Task: estimate the PBEsol, with the gap widened to HSE06's result for TlLaS2 in R-3m (carriers: holes).
Answer: ε∞ (scissor-corrected to the HSE06 gap) 6.3 and static dielectric constant with the band gap corrected to the HSE06 value 24.1

Task: estimate the r2SCAN meta-GGA result for TaReTe in F-43m.
Answer: ρ_calc 13.58 g/cm3, energy relative to competing phases 516 meV per atom, crystal binding energy relative to isolated atoms 5.82 eV per atom and DOS(EF) 0.06 per eV per atom

Q: What does a calculation of effective masses (r2SCAN on HSE06's structure, without spin-orbit coupling) give for TlTa3O8F2 in Cmmm?
A: The abs(Ec↑ − Ec↓) is 0.00 eV, the CB to CB+1 separation ΔE at the CBM k-point is 1.58 eV, the closest approach in energy of the top valence band to the next lower band around the VBM is 0.00 eV, the hole effective mass in the lightest direction is 1.16 m₀, the hole effective mass in the heaviest direction is 22.9 m₀ and the depth of the highest opposite-spin valence state below the valence band maximum is 0.00 eV.

Task: estimate the r2SCAN meta-GGA result for SmY2Ta3O12 in P2/c.
Answer: bulk elastic modulus 159 GPa

Task: estimate the r2SCAN+rVV10 result for ScRhO3 in R3c.
Answer: V/N 11.0 A^3/atom

Q: What does r2SCAN meta-GGA give for nickel sulphide in P42/m?
A: The elastic shear modulus is 40 GPa and the modulus of elasticity in tension is 109 GPa.

Q: What does r2SCAN meta-GGA give for 2H-carborundum?
A: The lattice contribution to the thermal conductivity at 300 K, maximized over direction (Boltzmann equation, r2SCAN functional) is 501.56 W/(m·K).

Q: What does r2SCAN meta-GGA give for PtSnS in R3?
A: The magnetic moment is 0.00 μB per atom.

Q: What does r2SCAN+U give for the (100) face of Sr2Y4Cu2Fe2O13 in C2/c (remark: may be polar)?
A: The surface energy is 1.13 J m⁻².

Task: estimate the HSE06 hybrid DFT result for Cs2NaIrF6 in Fm-3m.
Answer: computed min. direct gap 4.46 eV

Task: estimate the r2SCAN meta-GGA result for Ti6PdAs in Pm-3.
Answer: mean linear thermal expansion coefficient at 300 K within the full quasi-harmonic approximation (r2SCAN) 10.1 ×10⁻⁶ K⁻¹ and fraction of the positive contribution to thermal expansion canceled by modes with negative Grüneisen parameters at 300 K (r2SCAN) 0.00 %

Q: What does r2SCAN+rVV10 give for NiCuAl2 in Fm-3m?
A: The bulk elastic modulus is 162 GPa.

Q: What does HSE06 hybrid DFT give for Sm4Ti3O12 in R-3 (remark: 4f levels left out)?
A: The computed band gap is 4.52 eV.

Task: estimate the r2SCAN, for the best-conducting or the mean polarisation result for CaMg6Zn3 in P63mc.
Answer: energy of the first plasmon for the polarisation of highest conductivity or averaged over polarisations 11.30 eV

Task: estimate the r2SCAN meta-GGA result for Cs5Ta2Nb3O10F10 in Cm.
Answer: enthalpy of formation -3.17 eV per atom

Q: What does HSE06 hybrid DFT give for caesium nickel fluoride in Pm-3m?
A: The computed min. direct gap is 6.04 eV, the ρ_calc is 5.56 g/cm3 and the energy relative to competing phases is 73 meV per atom.